r²SCAN predicts that a (101)-oriented surface of H4 Pd1 Rb2 [P4_2/mnm, #136] (Rb termination above 2 H, from the bulk band edges) has a conduction band minimum below the vacuum level of 0.99 eV.

HSE06 predicts that a (100)-oriented surface of Mg1 O3 Sn2 [Pnma, #62] (O termination above O and Sn, from the bulk band edges) has a conduction band minimum below the vacuum level of 2.98 eV.